First-principles data

h-BN in P63/mmc, B on N's site next to N on B's site, at the measured lattice, charge -1, spin 1/2, about C1 symmetry, nucleus: B with 2 N at 1.44 to 1.49 Å and 1 B at 1.60 Å, with the most spin by r2SCAN on HSE06 geometries (remark: this charge is never the stable one; in a test radical the isotropic part was over 25% off the all-electron value) -> ¹¹B isotropic HFCC 16.9 MHz, ¹¹B anisotropic hyperfine constant b (A∥ = a + 2b) 19.9 MHz